crystal  case  functional  remark  average E_ads at 0.7 adsorbates/nm², negative for exothermic adsorption [eV]  average E_ads at 2.7 adsorbates/nm², negative for exothermic adsorption [eV]  average E_ads at 4.1 adsorbates/nm², negative for exothermic adsorption [eV]  average E_ads at 5.4 adsorbates/nm², negative for exothermic adsorption [eV]  average E_ads at 6.8 adsorbates/nm², negative for exothermic adsorption [eV]  average E_ads at 8.2 adsorbates/nm², negative for exothermic adsorption [eV]
AlCl adlayer on Al-terminated tetragonal D0₂₃ ZrAl3(110)  cell cross-section 1.47 nm^2  RPBE//rev-vdW-DF2  not checked against measurements  -1.60  -1.73  -1.70  -1.67  -1.56  -1.48